First-principles data

- amorphous Ga-Zn oxide (Ga:Zn = 1:5), Zn atom (neighbours O at 1.91, 1.94, 1.97 and 2.02 Å; nearest metal Zn at 2.97 Å; 3.43 Å from the defect) at an O vacancy (charge +1; the missing O was bonded to 2 Ga and 1 Zn; nearest metals Ga at 1.6 Å, Zn at 1.8 Å, Ga at 2.1 Å, Zn at 3.4 Å and Zn at 3.4 Å): r2SCAN (remark: not checked against measurements; a learned potential made the glass; the isotropic part lacks core polarization; this form is never the stable one in HSE06) isotropic ⁶⁷Zn hyperfine coupling -9.4 MHz, principal ⁶⁷Zn hyperfine value (smallest in size) -9.1 MHz, principal ⁶⁷Zn hyperfine value (middle in size) -9.3 MHz, principal ⁶⁷Zn hyperfine value (largest in size) -9.7 MHz
- In-Zn-O in the amorphous phase (In:Zn at. ratio 1:2), Zn atom (neighbours O at 1.86 and 1.89 Å; nearest metal In at 3.01 Å; 1.89 Å from the defect) at an O vacancy (charge +1; the missing O was bonded to 1 In and 3 Zn; nearest metals Zn at 1.9 Å, Zn at 2.5 Å, In at 2.5 Å, Zn at 2.7 Å and Zn at 3.0 Å): LAK on r2SCAN geometries (remark: not checked against measurements; a learned potential made the glass; the isotropic part lacks core polarization; this form is never the stable one in HSE06) isotropic ⁶⁷Zn hyperfine coupling 252 MHz, principal ⁶⁷Zn hyperfine value (smallest in size) 241 MHz, principal ⁶⁷Zn hyperfine value (middle in size) 246 MHz, principal ⁶⁷Zn hyperfine value (largest in size) 267 MHz
- amorphous form of InGaZnO4, Zn atom (neighbours O at 1.87, 1.99, 2.00 and 2.02 Å; H at 1.84 Å; nearest metal Zn at 2.82 Å; 1.84 Å from the defect) at an O vacancy holding two H (charge +1; as two H on metals; the missing O was bonded to 2 In, 1 Ga and 1 Zn; nearest metals Ga at 2.1 Å, In at 2.2 Å, Zn at 2.3 Å, In at 2.5 Å and Zn at 3.2 Å): LAK on r2SCAN geometries (remark: a learned potential made the glass; the structure isn't a minimum in HSE06; the isotropic part lacks core polarization; this form is never the stable one in HSE06) isotropic ⁶⁷Zn hyperfine coupling -54.6 MHz, principal ⁶⁷Zn hyperfine value (smallest in size) -42.5 MHz, principal ⁶⁷Zn hyperfine value (middle in size) -47.5 MHz, principal ⁶⁷Zn hyperfine value (largest in size) -73.8 MHz
- Ga-Zn-O in the amorphous phase (Ga:Zn at. ratio 1:1), Zn atom (neighbours O at 2.03, 2.03, 2.03 and 2.18 Å; H at 1.81 Å; nearest metal Ga at 3.03 Å; 1.81 Å from the defect) at interstitial H (charge 0; as H on metal; nearest metals Zn at 1.7 Å, Zn at 1.8 Å, Ga at 3.2 Å, Ga at 3.3 Å and Ga at 3.3 Å): LAK on r2SCAN geometries (remark: a learned potential made the glass; the structure isn't a minimum in HSE06; the isotropic part lacks core polarization; this form is never the stable one in HSE06) isotropic ⁶⁷Zn hyperfine coupling 4.7 MHz, principal ⁶⁷Zn hyperfine value (smallest in size) -0.1 MHz, principal ⁶⁷Zn hyperfine value (middle in size) -5.1 MHz, principal ⁶⁷Zn hyperfine value (largest in size) 19.3 MHz
- amorphous In-Ga-Zn oxide (In:Ga:Zn = 1:3:2), Zn atom (neighbours O at 1.91, 1.94, 1.97 and 2.07 Å; nearest metal Zn at 2.81 Å; 4.31 Å from the defect) at an O vacancy (charge +1; the missing O was bonded to 2 Ga and 1 Zn; nearest metals Ga at 1.7 Å, Zn at 2.9 Å, Ga at 3.0 Å, Ga at 3.1 Å and Ga at 3.3 Å): HSE06 on r2SCAN geometries (remark: not checked against measurements; a learned potential made the glass; the isotropic part lacks core polarization; this form is never the stable one in HSE06) isotropic ⁶⁷Zn hyperfine coupling 10.7 MHz, principal ⁶⁷Zn hyperfine value (smallest in size) 10.1 MHz, principal ⁶⁷Zn hyperfine value (middle in size) 10.3 MHz, principal ⁶⁷Zn hyperfine value (largest in size) 11.7 MHz
- amorphous InGaZnO_x (In/Ga/Zn molar ratio 2/3/1), Zn atom (neighbours O at 1.94, 1.97, 1.97 and 2.03 Å; nearest metal Zn at 2.74 Å; 4.12 Å from the defect) at an O vacancy (charge +1; the missing O was bonded to 1 In and 2 Ga; nearest metals Ga at 1.8 Å, In at 2.3 Å, Ga at 2.6 Å, Ga at 3.4 Å and Ga at 3.8 Å): HSE06 on r2SCAN geometries (remark: not checked against measurements; a learned potential made the glass; the isotropic part lacks core polarization; this form is never the stable one in HSE06) isotropic ⁶⁷Zn hyperfine coupling 27.2 MHz, principal ⁶⁷Zn hyperfine value (smallest in size) 26.3 MHz, principal ⁶⁷Zn hyperfine value (middle in size) 26.4 MHz, principal ⁶⁷Zn hyperfine value (largest in size) 28.9 MHz
- In-Zn-O in the amorphous phase (In:Zn at. ratio 1:3), Zn atom (neighbours O at 1.92, 1.94 and 1.98 Å; H at 1.68 Å; nearest metal Zn at 2.80 Å; 1.68 Å from the defect) at an O vacancy holding two H (charge +1; as two H on metals; the missing O was bonded to 1 In and 3 Zn; nearest metals Zn at 1.9 Å, Zn at 2.1 Å, Zn at 2.2 Å, In at 2.4 Å and Zn at 3.0 Å): r2SCAN (remark: a learned potential made the glass; the structure isn't a minimum in HSE06; the isotropic part lacks core polarization; this form is never the stable one in HSE06) isotropic ⁶⁷Zn hyperfine coupling -3.8 MHz, principal ⁶⁷Zn hyperfine value (smallest in size) -11.2 MHz, principal ⁶⁷Zn hyperfine value (middle in size) 12.3 MHz, principal ⁶⁷Zn hyperfine value (largest in size) -12.6 MHz
- Ga-Zn-O in the amorphous phase (Ga:Zn at. ratio 2:1), Zn atom (neighbours O at 1.94, 1.98, 2.05, 2.22 and 2.27 Å; nearest metal Ga at 3.12 Å; 3.34 Å from the defect) at an O vacancy holding one H (charge 0; as H on metal; the missing O was bonded to 2 Ga and 1 Zn; nearest metals Ga at 1.6 Å, Ga at 1.8 Å, Zn at 2.1 Å, Ga at 3.2 Å and Ga at 3.3 Å): HSE06 on r2SCAN geometries (remark: not checked against measurements; a learned potential made the glass; the isotropic part lacks core polarization; this form is never the stable one in HSE06) isotropic ⁶⁷Zn hyperfine coupling 11.6 MHz, principal ⁶⁷Zn hyperfine value (smallest in size) 10.5 MHz, principal ⁶⁷Zn hyperfine value (middle in size) 10.9 MHz, principal ⁶⁷Zn hyperfine value (largest in size) 13.4 MHz
- Ga-Zn-O in the amorphous phase (Ga:Zn at. ratio 1:2), Zn atom (neighbours O at 1.95, 1.97, 1.97 and 1.98 Å; nearest metal Zn at 2.85 Å; 3.56 Å from the defect) at interstitial H (charge 0; as H on metal; nearest metals Zn at 1.7 Å, Zn at 1.9 Å, Ga at 2.9 Å, Zn at 3.6 Å and Ga at 3.7 Å): LAK on r2SCAN geometries (remark: a learned potential made the glass; the structure isn't a minimum in HSE06; the isotropic part lacks core polarization; this form is never the stable one in HSE06) isotropic ⁶⁷Zn hyperfine coupling -4.8 MHz, principal ⁶⁷Zn hyperfine value (smallest in size) -4.4 MHz, principal ⁶⁷Zn hyperfine value (middle in size) -4.5 MHz, principal ⁶⁷Zn hyperfine value (largest in size) -5.6 MHz
- In-Zn-O in the amorphous phase (In:Zn at. ratio 1:1), Zn atom (neighbours O at 1.95, 1.99, 2.04 and 2.09 Å; nearest metal Zn at 2.80 Å; 2.08 Å from the defect) at an O vacancy (charge +1; the missing O was bonded to 2 In and 1 Zn; nearest metals In at 2.0 Å, Zn at 2.1 Å, In at 2.2 Å, In at 3.1 Å and In at 3.3 Å): LAK on r2SCAN geometries (remark: not checked against measurements; a learned potential made the glass; it may ionize in a larger cell; the isotropic part lacks core polarization; this form is never the stable one in HSE06) isotropic ⁶⁷Zn hyperfine coupling 10.6 MHz, principal ⁶⁷Zn hyperfine value (smallest in size) 8.0 MHz, principal ⁶⁷Zn hyperfine value (middle in size) 8.6 MHz, principal ⁶⁷Zn hyperfine value (largest in size) 15.3 MHz
- amorphous InGaZnO_x (In/Ga/Zn molar ratio 4/2/3), Zn atom (neighbours O at 1.93, 1.95, 1.96 and 1.99 Å; nearest metal Zn at 2.99 Å; 4.02 Å from the defect) at interstitial H (charge 0; as H on metal; nearest metals Zn at 1.8 Å, Ga at 2.6 Å, Zn at 2.8 Å, In at 2.8 Å and In at 3.1 Å): HSE06 on r2SCAN geometries (remark: a learned potential made the glass; the structure isn't a minimum in HSE06; the isotropic part lacks core polarization; this form is never the stable one in HSE06) isotropic ⁶⁷Zn hyperfine coupling 0.7 MHz, principal ⁶⁷Zn hyperfine value (smallest in size) -0.1 MHz, principal ⁶⁷Zn hyperfine value (middle in size) -0.6 MHz, principal ⁶⁷Zn hyperfine value (largest in size) 3.0 MHz
- amorphous InGaZnO_x (In/Ga/Zn molar ratio 1/1/2), Zn atom (neighbours O at 1.89, 1.89 and 1.98 Å; nearest metal Zn at 2.65 Å; 4.63 Å from the defect) at an O vacancy holding one H (charge 0; as H on metal; the missing O was bonded to 1 In, 1 Ga and 2 Zn; nearest metals Zn at 1.9 Å, Ga at 2.0 Å, In at 2.1 Å, Zn at 2.3 Å and Zn at 3.4 Å): r2SCAN (remark: not checked against measurements; a learned potential made the glass; it may ionize in a larger cell; the isotropic part lacks core polarization; this form is never the stable one in HSE06) isotropic ⁶⁷Zn hyperfine coupling 75.7 MHz, principal ⁶⁷Zn hyperfine value (smallest in size) 68.6 MHz, principal ⁶⁷Zn hyperfine value (middle in size) 69.7 MHz, principal ⁶⁷Zn hyperfine value (largest in size) 88.6 MHz
- amorphous InGaZnO_x (In/Ga/Zn molar ratio 1/3/6), Zn atom (neighbours O at 1.93, 1.95, 1.99 and 2.03 Å; nearest metal Zn at 2.75 Å; 4.84 Å from the defect) at an O vacancy (charge +1; the missing O was bonded to 4 Zn; nearest metals Zn at 1.9 Å, Zn at 2.0 Å, Zn at 2.8 Å, Zn at 2.9 Å and Zn at 3.2 Å): LAK on r2SCAN geometries (remark: not checked against measurements; a learned potential made the glass; the isotropic part lacks core polarization; this form is never the stable one in HSE06) isotropic ⁶⁷Zn hyperfine coupling 9.5 MHz, principal ⁶⁷Zn hyperfine value (smallest in size) 8.9 MHz, principal ⁶⁷Zn hyperfine value (middle in size) 9.0 MHz, principal ⁶⁷Zn hyperfine value (largest in size) 10.5 MHz
- amorphous InGaZnO_x (In/Ga/Zn molar ratio 1/1/4), Zn atom (neighbours O at 1.91, 1.98, 2.29 and 2.30 Å; H at 1.78 Å; nearest metal Ga at 2.87 Å; 1.78 Å from the defect) at an O vacancy holding one H (charge 0; as H on metal; the missing O was bonded to 1 Ga and 2 Zn; nearest metals Ga at 1.8 Å, Zn at 1.9 Å, Zn at 2.1 Å, Zn at 3.2 Å and Zn at 3.2 Å): r2SCAN (remark: not checked against measurements; a learned potential made the glass; the isotropic part lacks core polarization; this form is never the stable one in HSE06) isotropic ⁶⁷Zn hyperfine coupling 14.7 MHz, principal ⁶⁷Zn hyperfine value (smallest in size) 12.2 MHz, principal ⁶⁷Zn hyperfine value (middle in size) 13.7 MHz, principal ⁶⁷Zn hyperfine value (largest in size) 18.3 MHz
- amorphous InGaZnO_x (In/Ga/Zn molar ratio 5/1/6), Zn atom (neighbours O at 1.95, 1.96 and 1.97 Å; H at 1.75 and 1.85 Å; nearest metal Zn at 3.01 Å; 1.75 Å from the defect) at an O vacancy holding two H (charge +1; as two H on metals; the missing O was bonded to 4 Zn; nearest metals Zn at 1.8 Å, Zn at 1.9 Å, Zn at 1.9 Å, Zn at 2.1 Å and Ga at 3.5 Å): r2SCAN (remark: a learned potential made the glass; the structure isn't a minimum in HSE06; the isotropic part lacks core polarization; this form is never the stable one in HSE06) isotropic ⁶⁷Zn hyperfine coupling -47.8 MHz, principal ⁶⁷Zn hyperfine value (smallest in size) -32.3 MHz, principal ⁶⁷Zn hyperfine value (middle in size) -53.9 MHz, principal ⁶⁷Zn hyperfine value (largest in size) -57.3 MHz
- amorphous InGaZnO_x (In/Ga/Zn molar ratio 2/1/3), Zn atom (neighbours O at 1.93, 1.94, 2.11 and 2.17 Å; H at 2.05 Å; nearest metal Zn at 2.87 Å; 2.05 Å from the defect) at interstitial H (charge 0; as H on metal; nearest metals Zn at 1.7 Å, Zn at 1.8 Å, Zn at 2.1 Å, Zn at 3.5 Å and Ga at 3.5 Å): LAK on r2SCAN geometries (remark: a learned potential made the glass; the structure isn't a minimum in HSE06; the isotropic part lacks core polarization; this form is never the stable one in HSE06) isotropic ⁶⁷Zn hyperfine coupling -10.2 MHz, principal ⁶⁷Zn hyperfine value (smallest in size) -5.0 MHz, principal ⁶⁷Zn hyperfine value (middle in size) -12.1 MHz, principal ⁶⁷Zn hyperfine value (largest in size) -13.4 MHz
- In-Zn-O in the amorphous phase (In:Zn at. ratio 1:5), Zn atom (neighbours O at 1.91, 1.96, 2.01 and 2.02 Å; nearest metal In at 2.86 Å; 4.79 Å from the defect) at an O vacancy (charge +1; the missing O was bonded to 4 Zn; nearest metals Zn at 1.8 Å, Zn at 2.1 Å, Zn at 2.3 Å, Zn at 2.6 Å and Zn at 3.6 Å): HSE06 on r2SCAN geometries (remark: not checked against measurements; a learned potential made the glass; it may ionize in a larger cell; the isotropic part lacks core polarization; this form is never the stable one in HSE06) isotropic ⁶⁷Zn hyperfine coupling 15.4 MHz, principal ⁶⁷Zn hyperfine value (smallest in size) 14.5 MHz, principal ⁶⁷Zn hyperfine value (middle in size) 14.7 MHz, principal ⁶⁷Zn hyperfine value (largest in size) 16.9 MHz
- amorphous InGaZnO_x (In/Ga/Zn molar ratio 3/1/1), Zn atom (neighbours O at 1.92, 1.96, 2.08, 2.08 and 2.19 Å; nearest metal Zn at 2.61 Å; 3.9 Å from the defect) at interstitial H (charge 0; as H on metal; nearest metals In at 1.9 Å, Ga at 2.0 Å, Zn at 2.4 Å, In at 3.5 Å and Zn at 3.6 Å): HSE06 on r2SCAN geometries (remark: a learned potential made the glass; the structure isn't a minimum in HSE06; the isotropic part lacks core polarization; this form is never the stable one in HSE06) isotropic ⁶⁷Zn hyperfine coupling -20.7 MHz, principal ⁶⁷Zn hyperfine value (smallest in size) -16.6 MHz, principal ⁶⁷Zn hyperfine value (middle in size) -21.2 MHz, principal ⁶⁷Zn hyperfine value (largest in size) -24.3 MHz
- amorphous Ga-Zn oxide (Ga:Zn = 5:1), Zn atom (neighbours O at 1.90, 1.93, 2.00 and 2.09 Å; nearest metal Ga at 2.85 Å; 5.06 Å from the defect) at an O vacancy (charge +1; the missing O was bonded to 2 Ga and 1 Zn; nearest metals Ga at 1.7 Å, Ga at 2.5 Å, Zn at 2.8 Å, Ga at 3.4 Å and Ga at 3.6 Å): r2SCAN (remark: not checked against measurements; a learned potential made the glass; it may ionize in a larger cell; the isotropic part lacks core polarization; this form is never the stable one in HSE06) isotropic ⁶⁷Zn hyperfine coupling 24.6 MHz, principal ⁶⁷Zn hyperfine value (smallest in size) 24.0 MHz, principal ⁶⁷Zn hyperfine value (middle in size) 24.3 MHz, principal ⁶⁷Zn hyperfine value (largest in size) 25.6 MHz
- amorphous InGaZnO_x (In/Ga/Zn molar ratio 5/1/3), Zn atom (neighbours O at 1.91, 1.96 and 1.97 Å; nearest metal Zn at 2.66 Å; 1.71 Å from the defect) at an O vacancy (charge +1; the missing O was bonded to 2 In and 2 Zn; nearest metals Zn at 1.7 Å, In at 2.1 Å, In at 2.2 Å, Zn at 2.9 Å and Zn at 3.4 Å): r2SCAN (remark: not checked against measurements; a learned potential made the glass; the structure isn't a minimum in HSE06; it may ionize in a larger cell; the isotropic part lacks core polarization; this form is never the stable one in HSE06) isotropic ⁶⁷Zn hyperfine coupling 177 MHz, principal ⁶⁷Zn hyperfine value (smallest in size) 169 MHz, principal ⁶⁷Zn hyperfine value (middle in size) 170 MHz, principal ⁶⁷Zn hyperfine value (largest in size) 192 MHz
- amorphous InGaZnO_x (In/Ga/Zn molar ratio 1/2/1), Zn atom (neighbours O at 1.92, 2.02, 2.05 and 2.43 Å; H at 1.70 Å; nearest metal Ga at 3.13 Å; 1.7 Å from the defect) at interstitial H (charge 0; as H on metal; nearest metals Zn at 1.7 Å, Ga at 2.5 Å, Ga at 2.8 Å, Ga at 2.9 Å and In at 2.9 Å): LAK on r2SCAN geometries (remark: a learned potential made the glass; the isotropic part lacks core polarization; this form is never the stable one in HSE06) isotropic ⁶⁷Zn hyperfine coupling 18.5 MHz, principal ⁶⁷Zn hyperfine value (smallest in size) 5.2 MHz, principal ⁶⁷Zn hyperfine value (middle in size) 6.0 MHz, principal ⁶⁷Zn hyperfine value (largest in size) 44.2 MHz
- amorphous InGaZnO_x (In/Ga/Zn molar ratio 1/4/1), Zn atom (neighbours O at 1.89, 1.89, 2.15 and 2.32 Å; nearest metal Ga at 2.79 Å; 4.29 Å from the defect) at an O vacancy (charge +1; the missing O was bonded to 1 In and 2 Ga; nearest metals Ga at 1.7 Å, Ga at 2.2 Å, In at 2.5 Å, Ga at 3.1 Å and Ga at 3.4 Å): r2SCAN (remark: not checked against measurements; a learned potential made the glass; the isotropic part lacks core polarization; this form is never the stable one in HSE06) isotropic ⁶⁷Zn hyperfine coupling 15.8 MHz, principal ⁶⁷Zn hyperfine value (smallest in size) 15.1 MHz, principal ⁶⁷Zn hyperfine value (middle in size) 15.8 MHz, principal ⁶⁷Zn hyperfine value (largest in size) 16.5 MHz